{"formula": "interfacial N dangling bond backed by two Si and one Ga, with F added, in Si₃N₄ on the polar faces of GaN", "case": "1.3 Å from the Ga-face GaN (0001) interface (interface 1) into the amorphous Si₃N₄", "xc": "HISS", "remark": "one site in one model; a lower structure may be missing; the passivant doesn't stay bonded at the defect; the defect moves or rebonds away from this site; the same calculation in HSE06 missed its lab check", "thermodynamic charge-state transition energy (-1/-2) from the valence band top of GaN [eV]": 1.64}
{"formula": "[Cr(C₂H₈NO)(OH)(H₂O)₄]³⁺ dissolved in water", "case": "octahedral, quartet, ligand bound by 1 alcohol OH, protonated at amine N and coordinated alcohol O; ligand, in any protonation state: ethanolamine", "xc": "ωB97M-V/SMD//B3LYP-D4 with no outer waters", "Wiberg bond index between Cr and the ligand's alcohol OH": 0.34, "Wiberg bond order of the Cr–hydroxide bond": 0.65, "smallest WBI between Cr and a coordinated water molecule": 0.27, "highest Wiberg bond index (WBI) between Cr and a coordinated water molecule": 0.34}
{"formula": "Ni at the Σ7 (321)[-111] symmetric tilt grain boundary in fcc Cu", "case": "substituting for Cu, 1.05 solute atoms per nm²", "xc": "LAK + Landauer transport", "remark": "the same calculation in r2SCAN missed its lab check on pure metals' clean boundaries; the solute hardly binds there; the solute's site lies off the boundary plane; may not be converged", "solute contribution to the specific grain boundary resistance [fΩ m²]": 0.012, "specific resistance [fΩ m²]": 0.174, "mean electron reflectivity [%]": 16.6, "specific Landauer conductance (per unit area) [×10¹⁵ S/m²]": 0.9525}
{"formula": "monoclinic IGZO", "sg": "No. 10", "case": "Hᵢ-N(O) pair, with an ordered cation distribution, O site with local environment 2 Ga + 2 Zn, mean neighbour distance 2.03 Å, net spin moment 1 μB when the charge is +1 and 0 μB when it is 0, in a metastable geometry when it is 0", "xc": "HSE06 + one-dimensional multiphonon theory", "remark": "one charge is never the lowest (negative U); the pair isn't bound at some charges; depends on where the coupling is taken; such values missed their lab check badly, and real capture can be far faster", "electron capture cross section by direct multiphonon emission at 300 K for the defect in charge state +1 [cm²]": 1.3e-14, "electron capture cross section by direct multiphonon emission at 150 K for the defect in charge state +1 [cm²]": 2.1e-14, "electron capture cross section by direct multiphonon emission at 450 K for the defect in charge state +1 [cm²]": 9.6e-15, "nonradiative electron capture coefficient at 300 K, direct multiphonon emission, for a center initially in charge state +1 [cm³/s]": 3e-07, "apparent activation energy for thermally activated electron capture, from σn(T) near 300 K, capture at charge +1 [eV]": -0.02}
{"formula": "MnCl2(10-14)", "case": "reaction Mn* + en(g) → Mn(en)* (en = ethylenediamine) at a top Mn atom (originally bonded to 5 Cl), 1.58 nm² cell", "xc": "ωB97M-V//r²SCAN+rVV10", "remark": "not checked against measurements", "ΔE of ligand uptake [eV]": -1.86}
{"formula": "adsorbate-free rutile-type SnO₂(110)", "case": "ordered monolayer of C6H6O (R-OH → RO* + H*, R = phenyl, H* on a surface anion), areal density 2.33 nm⁻², 1-molecule supercell", "xc": "rev-vdW-DF2", "remark": "not checked against measurements; sensitive to the slab's thickness", "ΔE_rxn per molecule (vs uncoated surface + gas, negative if favourable) [eV]": -2.21, "reaction energy per unit area relative to the uncoated surface and gas-phase molecules (negative = favorable) [eV/nm²]": -5.2}
{"formula": "monoclinic ZrO2", "sg": "P21/c", "case": "Si on Zr's site next to a vacancy of O, charge +1, spin 1/2, on the O site with 3 Zr at a mean 2.09 Å, about C1 symmetry, nucleus: Zr with 6 O at 2.03 to 2.29 Å, with the most spin", "xc": "r²SCAN on HSE06 geometries", "remark": "this charge is never the stable one", "spin-up minus spin-down electron count in the atom's Voronoi cell [electrons]": 0.326}
{"formula": "cubic carbon", "sg": "No. 227", "case": "Cᵢ-Ge(C) pair, charge -2, Cs symmetry, local vibrational mode: the 2nd highest of 5 found about its light atoms", "xc": "r²SCAN", "remark": "the defect has a further local mode, which wasn't calculated", "harmonic wavenumber ν̃ [cm-1]": 1645, "harmonic frequency with ¹³C substituted for ¹²C at the defect C atom [cm-1]": 1608}
{"formula": "B on Ru's site in amorphous Ru70Ta30", "case": "mean over sites", "xc": "r²SCAN", "remark": "not checked against measurements; a learned potential made the glass; some hops differ from the host atom's; sites were chosen for an easy hop of the host's atom", "energy gained on bringing a Ru vacancy from far away to a neighbouring site [eV]": 0.54}
{"formula": "W-decorated Σ5(001) twist GB in fcc-Ir", "case": "solute in place of Ir, solute density per area 2.71 nm⁻²", "xc": "PBEsol + Landauer transport", "remark": "the same calculation in r2SCAN missed its lab check on pure metals' clean boundaries; may not be converged", "solute contribution to the specific grain boundary resistance [fΩ m²]": 0.123, "specific resistance [fΩ m²]": 0.723, "mean electron reflectivity [%]": 59.6, "specific Landauer conductance (per unit area) [×10¹⁵ S/m²]": 0.8239}
{"formula": "the transition state of the gas-phase abstraction Al(C2H5)3 + O → Al(C2H4)(C2H5)2 + OH", "case": "triplet path", "xc": "ωB97X-D3(BJ)", "absolute frequency of the imaginary mode [cm-1]": 1622, "length of the extra aluminum-oxygen bond connecting the two reaction partners [Å]": 1.77, "Mayer bond order (MBO) of the additional Al–O bond linking the reactants": 1.01, "length of the extra carbon-oxygen bond connecting the two reaction partners [Å]": 2.39, "Mayer bond order (MBO) of the additional C–O bond linking the reactants": 0.12, "net Hirshfeld charge on the first reactant moiety [e]": 0.34}
{"formula": "AlSb", "sg": "F-43m", "case": "interstitial K, with the pure elements as reservoirs", "xc": "HSE", "remark": "a lower state may be missing; not checked against measurements", "defect formation energy at mid-gap [eV]": 1.68, "ground-state defect charge for EF − EV = Eg/2 [e]": 1, "defect formation energy at the valence band maximum (q = +1) [eV]": 0.80}
{"formula": "YAl3N4", "sg": "Cm", "case": "Pt on Y's site, an ordered alloy", "xc": "HSE", "no-phonon line energy for hole trapping by the defect in charge state -1 [eV]": 2.03, "reorganisation energy λ for hole capture by a centre of charge -1 [eV]": 0.62, "mean phonon energy of the q → q + 1 hole-capture transition with q = -1 [meV]": 59, "lower bound on the HR factor for hole capture at charge -1": 10.5, "classical NMP hole-capture barrier (initial charge state -1) [eV]": 0.81, "peak emission energy Eem for hole capture at charge -1 (if radiative) [eV]": 1.42}
{"formula": "amorphous Al₂O₃/amorphous InGaZnO₄ heterostructure", "case": "O atom (bonded to 1 H at 1.00 Å, 1 Ga at 1.90 Å and 1 Zn at 1.95 Å; bonded to the added H; 1.5 Å into the amorphous InGaZnO4 from the interface) at an O vacancy with added 2 H (charge +2; 1.7 Å into the amorphous InGaZnO4 from the interface) in a stack", "xc": "r²SCAN ΔSCF on HSE06 geometries", "remark": "atoms' shifts narrowly missed their lab check; one small model of the interface", "O 1s core-electron binding energy shift (ΔCEBE), zeroed at the interior average of the amorphous InGaZnO₄ film without the defect [eV]": 2.06}
{"formula": "tetragonal MgZnSe₂", "sg": "No. 115", "case": "Ru(Zn), alloy with ordered site occupancies", "xc": "r²SCAN+rVV10", "remark": "the spin is unsure", "N_unpaired (q = +2)": 0.0, "N_unpaired (q = +1)": 1, "N_unpaired (q = 0)": 4, "N_unpaired (q = -1)": 3, "on-site magnetic moment of Ru in the +1 charge state, integrated over the PAW sphere [μ_B]": 0.70, "on-site magnetic moment of Ru in the 0 charge state, integrated over the PAW sphere [μ_B]": 2.94}
{"formula": "cubic tungsten", "sg": "No. 223", "case": "Zr(W), energetically preferred site among the inequivalent ones", "xc": "PBEsol on r²SCAN geometries", "remark": "not checked against measurements", "solution energy of Zr relative to bulk Zr [eV]": 0.35}
{"formula": "m-hafnium oxide", "case": "B(Hf), orientationally averaged, +3 charge state, B displaced on relaxation into an interstitial–vacancy-like pair, without phonon–carrier scattering", "xc": "PBEsol (partly with r²SCAN force constants) + T-matrix and Boltzmann transport", "remark": "the same calculation in r2SCAN missed its lab check on dopants that give free carriers; the defect's scattering is probably a little low; the host's anharmonic force constants fit less well than usual", "lattice thermal conductivity (LTC) with 1 × 10^17 defects/cm^3 at T = 300 K [W/mK]": 13.1, "lattice component of the thermal conductivity at 300 K with 1 × 10¹⁸ defects per cm³ [W/mK]": 13.1, "phonon thermal conductivity at 300 K and a defect density of 1 × 10¹⁹ cm⁻³ [W/mK]": 12.5, "300 K lattice thermal conductivity at a defect density of 1E20 cm-3 [W/mK]": 9.22, "lattice thermal conductivity at 300 K for a defect concentration of 1 × 10²¹ cm⁻³ [W/mK]": 4.18}
{"formula": "monoclinic gallium oxide", "case": "V(Ga)-F(O) pair, charge 0, spin 1, on the Ga site with 4 O at a mean 1.84 Å and the O site with 3 Ga at a mean 1.91 Å, about C1 symmetry, nucleus: F with 2 Ga at 1.95 to 1.97 Å, part of the defect, 7.39 Å from the atom with the most spin", "xc": "DD-PBE0 on HSE06 geometries", "¹⁹F isotropic hfc constant [MHz]": -0.08, "axial component b of the fluorine-19 hyperfine interaction (A∥ = a_iso + 2b) [MHz]": 1.21, "spin-up minus spin-down electron count in the atom's Voronoi cell [electrons]": 0.001}
{"formula": "reaction Ni(iPr-amd)* → Ni(CH3CH(CH2)NC(CH3)NCH(CH3)CH3)* + H* on Ni/Si-terminated NiSi(010) (axes b < a < c)", "case": "iPr-amd: N,N'-diisopropylacetamidinate", "xc": "r²SCAN+rVV10//rev-vdW-DF2", "remark": "the same calculation in rev-vdW-DF2 missed its lab check; the barrier may be too low, as DFT didn't follow the whole path", "activation barrier relative to the adsorbed reactant [eV]": 1.24}
{"formula": "amorphous Si₃N₄ surface with F and NH densities of 4.3 and 4.3 nm⁻², respectively", "case": "C atom (in CO; bonded to O, and to N and Si of the surface) of reacted CO (inserted into a surface Si-N bond), adsorption density 0.86 nm⁻²", "xc": "r²SCAN on r²SCAN+rVV10 geometries", "remark": "one small patch, and a learned potential made the glass; the surface is metastable, as it has a lower form; other products may be lower; less sure, as electrons probably drifted into a level that the hole pulls down", "final-state Bader charge of C, including the core-hole charge [e]": 0.02, "gain in QTAIM electron population of the adsorbate due to the core hole (exaggerates the charge transfer)": 1.02}
{"formula": "α-cristobalite SiO₂(101) surface with 4.9 single silanol groups per nm²", "case": "band of the skeletal bend at N bonded to two C and Hf (mixed with the rock of CH3 bonded to C; the highest in wavenumber of 3 such; one mode per cell) at the reacting site after the step O-H* + Hf(NEt2)4 → O-Hf(NEt2)3* + HNEt2, cell area 1.6 nm²", "xc": "GGA-PBEsol", "remark": "not checked against measurements; the product may have lower forms; rough, from few k-points", "IR intensity per cell summed over both in-plane directions [km/mol]": 39}
{"formula": "mono-Br-terminated Si(100)-(2×1) (one Br bonded to each dimer atom)", "case": "etch step (*Si)2SiBr2 + Br2(g) → (*Si)SiBr3 + *SiBr (Br2 breaking the Si-Si back bond; once the site has reacted with 1 Br2), 1.18 nm² surface cell", "xc": "rev-vdW-DF2//r²SCAN+rVV10", "remark": "r2SCAN+rVV10 missed its lab check on barriers; a higher saddle may lie on the way; a lower path may exist; includes the strain of a crowded layer; one ligand starts as a bridge to another atom; other bonds change too; the saddle covers only a later part of the step", "forward activation barrier starting from the adsorbed reactant [eV]": 1.40, "saddle-point energy relative to the separated reactants [eV]": 1.10, "Ea,overall (largest rise from any state to a later one) [eV]": 1.40}
{"formula": "gas-phase formation of Al(NH₂)₃ and CH₄ from Al(CH₃)(NH₂)₂ and NH₃ by protonolysis", "xc": "ωB97X-D3(BJ)", "entropy of reaction at 298 K and 1 bar [J/(mol K)]": -21.5, "zero-point energy correction to the reaction enthalpy [kJ/mol]": -0.6}
{"formula": "an extra B atom in amorphous Ti35Al15N50", "case": "in one cell, at the most stable site, with nearby atoms N 1.44, Ti 2.06, Al 2.19, Ti 2.19, Ti 2.24, Ti 2.38 Å away, without zero-point energy", "xc": "PBEsol on rescaled r²SCAN geometries", "remark": "not checked against measurements; a site's energy may be too low, if the glass itself settled; a cell of the glass isn't fully settled; a most stable site has a host atom moved to another place, and a lower one may have been missed; a learned potential made the glass", "solution energy per solute atom at the energetically preferred site, with respect to α-rhombohedral boron [eV]": -0.58}
{"formula": "4H-silicon carbide", "case": "Irᵢ, 4H polytype, charge +1, atom: Ir with 3 C at 1.83 to 2.16 Å and 4 Si at 2.18 to 2.46 Å, part of the defect", "xc": "HSE06 ΔSCF on r²SCAN geometries", "remark": "such values missed their lab check, which had only other elements; the frozen core may make Ir's shifts too large", "Ir 4f BE shift referenced to the iridium-on-silicon defect with charge +1 [eV]": -1.18}
{"formula": "α-gallium nitride", "case": "S(N)-Fe(Ga) pair, charge +1, spin 5/2, about C3v symmetry, nucleus: Ga with 4 N at 1.94 to 1.98 Å, 4.77 Å from the atom with the most spin", "xc": "HSE", "remark": "the isotropic part lacks core polarization", "⁶⁹Ga isotropic hyperfine coupling [MHz]": 2.72, "axial hyperfine coupling constant b of ⁶⁹Ga (with A∥ = a + 2b) [MHz]": 0.63}
{"formula": "HZO", "sg": "No. 7", "case": "W(Hf)-C(O) pair, polar orthorhombic phase, Hf and Zr in alternate (001) planes, charge -1, spin 1/2, on the O site with 1 Hf and 2 Zr at a mean 2.11 Å, about C1 symmetry, nucleus: Zr with 6 O at 2.10 to 2.28 Å and 1 C at 2.15 Å, 3.53 Å from the atom with the most spin", "xc": "PBEsol on HSE06 geometries", "spin-up minus spin-down electron count in the atom's Voronoi cell [electrons]": -0.003}
{"formula": "Si₃N₄/Al₀.₂₅Ga₀.₇₅N stack with interfaces on the polar Al₀.₂₅Ga₀.₇₅N faces", "case": "Si atom (bonded to 1 H at 1.42 Å and 3 N at 1.76 to 1.79 Å; 2.7 Å from the defect's centre; 2.2 Å into the amorphous Si3N4 from the interface at the metal face (0001) of Al0.25Ga0.75N) at interstitial H (charge -1; 0.9 Å into the amorphous Si3N4 from the interface at the metal face (0001) of Al0.25Ga0.75N) in a stack", "xc": "r²SCAN ΔSCF on HSE06 geometries", "remark": "atoms' shifts narrowly missed their lab check; one small model of the interface; a bond of the stack has broken; the frozen core made Si's shifts 12% too large in test molecules", "Si 2p core-electron binding energy shift (ΔCEBE), zeroed at the interior average of the amorphous Si₃N₄ film without the defect [eV]": -1.29}
{"formula": "reaction Rh(C2H4)(Cp)* → Rh(Cp)* + C2H4* on Rh(100)", "xc": "RPBE//rev-vdW-DF2", "remark": "a bond is so stretched that an adsorbate may be little more than its pieces; a pose with a barely broken bond is lower; the barrier may be far too high, as the path may not begin at the reactant's lowest pose", "activation barrier relative to the adsorbed reactant [eV]": 0.61}
{"formula": "gas-phase ion-pair dissociation e⁻ + ZnCl(NC₄H₈) → Zn(NC₄H₈)⁺ + Cl⁻ + e⁻", "case": "ligand: pyrrolidino", "xc": "CCSD(T)//ωB97X-D3(BJ)", "remark": "not checked against measurements", "0 K thermochemical limit for the reaction [eV]": 8.27}
{"formula": "ZnSe (F-43m) with Al on 6.25% of the Zn sites (1.4×10²¹ cm⁻³)", "case": "periodic array of neutral dopants, at the undoped r2SCAN lattice, no spin-orbit coupling", "xc": "r²SCAN", "remark": "not checked against measurements", "rigid-band EF − E_CBM of the pure host at equal electron concentration [eV]": 1.350, "electronic density of states at EF from the undoped band structure, rigidly filled with the same number of conduction electrons [per eV per cm³]": 6e+21}
{"formula": "zero-bias MIM junction of FE Hf₀.₅Zr₀.₅O₂(001) (Pca2_1) with Mo(110) on both sides", "case": "film 8 cation planes thick, ordered alloying, bcc Mo at the film's in-plane lattice constant, sharp monodomain, cubic fluorite reference for P, P oriented bottom to top, one O interstitial between cation planes 1 and 2 (bottom-up count), one per 79 Å², neutral supercell, planes counted from the interface at the tail of the polarization", "xc": "r²SCAN+rVV10", "remark": "not checked against measurements; the defect may be spread over several sites", "defect-induced band shift in cation layer 7 with respect to the Fermi level [eV]": 0.13, "defect-induced band shift in cation layer 8 with respect to the Fermi level [eV]": 0.02}